Task: estimate the r²SCAN on r²SCAN+rVV10 geometries result for a surface O atom (bonded to Si, and to Hf of the adsorbate; 0.3 Å below the adsorbate-free surface's top heavy atom) beside the adsorbed product of the step O-Hf(NEtMe)3* + tBuOH → O-Hf(NEtMe)2(OtBu)* + HNEtMe (earlier: Hf(NEtMe)4 binds at O-H and loses NEtMe as HNEtMe) on silanol-terminated SiO₂ (α-cristobalite, (101) face) with 4.9 single ≡Si–OH sites per nm² (coverage 0.61 per nm²) (remark: the product may have lower forms).
Answer: ground-state Bader charge of O -1.48 e and Bader charge on O in the core-hole state, including the charge of the hole -0.84 e

Task: estimate the r²SCAN on r²SCAN+rVV10 geometries result for a surface O atom (bonded to 2 Hf, and to Hf of the adsorbate; 0.6 Å below the adsorbate-free surface's top heavy atom) beside the adsorbed product of the step (O)2HfCl2* + H2O → (O)2HfCl(OH)* + HCl (earlier: HfCl4 binds at O-H and loses Cl as HCl, then the grafted group loses Cl as HCl to another O-H) on OH-terminated m-HfO₂(-111) (terminal OH: 2.3 nm⁻², bridging OH: 2.3 nm⁻²) (coverage 0.76 per nm²) (remark: the product may have lower forms).
Answer: ground-state Bader charge of O -1.26 e and Bader charge on O in the core-hole state, including the charge of the hole -0.76 e

Q: What does r²SCAN on r²SCAN+rVV10 geometries give for a surface O atom (bonded to H and 3 Al; 2.2 Å below the surface's top heavy atom; one of 7 alike) of OH-terminated α-Al₂O₃(0001) with terminal and bridging OH densities of 5.1 and 5.1 nm⁻², respectively?
A: The ground-state Bader charge of O is -1.53 e and the Bader charge on O in the core-hole state, including the charge of the hole is -0.94 e.